crystal & space group & case & functional & electron work function [eV] \\
\hline
BaNiGe & Cmce & (001) surface, 15.4 Å film & PBEsol & 3.97 \\
lanthanum diantimonide(010) surface & #14 & 10.9 Å thick film & PBEsol & 3.71 \\